| compound | symmetry | method | remark | total magnetic moment per atom [μB per atom] |
|---|---|---|---|---|
| FeAsSe | No. 19 | r2SCAN | - | 0.0 |
| zirconium chloride ZrCl | No. 166 | LDA | - | 0.0 |
| Nd2CoAl6 | Fm-3m | PBE | 4f moments left out | 0.0 |
| GaBAs2 | No. 122 | r2SCAN+rVV10 | - | 0.0 |
| alpha-WCl6 | - | r2SCAN | - | 0.0 |
| La2CeTe2Br5 | No. 139 | r2SCAN+U | the magnetic order is undecided | 0.1 |
| alpha-CrF4 | P42/mnm | r2SCAN+U+rVV10 | - | 0.0 |
| chromium fluoride Cr3F7 | No. 63 | r2SCAN+U | - | 0.0 |